First-principles data

Ta₆Nb₂Au (C2/m) by r2SCAN => Au-site Vzz 3.94 ×10²¹ V/m², EFG asymmetry parameter η at the Au site 0.01